Calculated properties

Ti2GeN in P6_3/mmc, #194, +2.25% [0001]/[1-100] shear strain; OFR2; electronic DOS in a window of about ±0.2 eV centered on the Fermi energy 0.525 states/eV per atom; strain-induced change in total energy 2.544 meV atom⁻¹; stress in shear 2.879 GPa
Mo4Ge3Sn in Amm2, #38, 1 GPa; DFT-PBEsol; electronic DOS in a window of about ±0.2 eV centered on the Fermi energy 0.815 states/eV per atom
MgCd3Te4 in Pm-3m, #221; DFT-PBEsol; electronic DOS in a window of about ±0.2 eV centered on the Fermi energy 0.465 states/eV per atom
zinc-blende MnN in F-43m, #216; DFT (LDA); electronic DOS in a window of about ±0.2 eV centered on the Fermi energy 0.640 states/eV per atom; mean Fermi velocity ⟨vF⟩ 1.480 10⁵ m/s